First-principles data

the aqueous reaction H3PO4 + Ti(OH)3(NH2) → NH3 + Ti(OH)3(OP(O)(OH)2), undissociated molecules at 1 mol/L in pure water, no explicit solvent; PBE0-D3(BJ)/SMD//B3LYP-D4 (remark: checked against only a few measurements); ΔG at 25 °C -28.3 kJ mol⁻¹
the aqueous reaction H3PO4 + Si(OH)(OSiH3)(NHSiH3)2 → SiH3(NH2) + Si(OH)(OSiH3)(NHSiH3)(OP(O)(OH)2), undissociated molecules at 1 mol/L in pure water, no explicit solvent; r²SCAN-D4/SMD//B3LYP-D4 (remark: checked against only a few measurements); ΔG at 25 °C -32.7 kJ mol⁻¹
solution-phase reaction HF + Si(OH)(GeH3)2(SiH3) → SiF(OH)(GeH3)2 + SiH4 (solvent: water), in pure water, 1 M undissociated molecules, continuum solvation only; DLPNO-CCSD(T)/CBS//B3LYP-D4 plus ωB97M-V/SMD solvation (remark: checked against only a few measurements; the continuum hydrates HF too weakly); ΔG at 25 °C -128.0 kJ mol⁻¹
the aqueous reaction HF + Ge(OH)2(GeH3)2 → GeH4 + GeF(OH)2(GeH3), undissociated molecules at 1 mol/L in pure water, no explicit solvent; ωB97M-V/C-PCM//B3LYP-D4 (remark: checked against only a few measurements); ΔG at 25 °C -55.9 kJ mol⁻¹
aqueous-phase reaction between HF and Si(OH)2(NH2)(N(SiH3)2) producing SiF(OH)2(NH2) and SiH3(NHSiH3), in pure water, 1 M undissociated molecules, continuum solvation only; PBE0-D3(BJ)/SMD//B3LYP-D4 (remark: checked against only a few measurements; the continuum hydrates HF too weakly); ΔG at 25 °C -74.3 kJ mol⁻¹
the aqueous reaction HCl + SiF3(NHSiH3) → SiF3Cl + SiH3(NH2), undissociated molecules at 1 mol/L in pure water, no explicit solvent; ωB97M-V/SMD//B3LYP-D4 (remark: checked against only a few measurements); ΔG at 25 °C 1.3 kJ mol⁻¹; Δ_rE (electronic) 3.2 kJ mol⁻¹
solution-phase reaction HF + Si(NH2)2(OSiH3)(NHSiH3) → SiH3(NH2) + SiF(NH2)2(OSiH3) (solvent: water), in pure water, 1 M undissociated molecules, continuum solvation only; ωB97M-V/C-PCM//B3LYP-D4 (remark: checked against only a few measurements); ΔG at 25 °C -81.0 kJ mol⁻¹
HBr + Zn(OH)(OZn(OH)(H2O)2)(H2O)2 → ZnBr(OH)(H2O)2 + Zn(OH)2(H2O)2 in aqueous solution, in pure water, 1 M undissociated molecules, continuum solvation only; ωB97M-V/SMD//B3LYP-D4 (remark: checked against only a few measurements); ΔG at 25 °C -69.6 kJ mol⁻¹; Δ_rE (electronic) -48.6 kJ mol⁻¹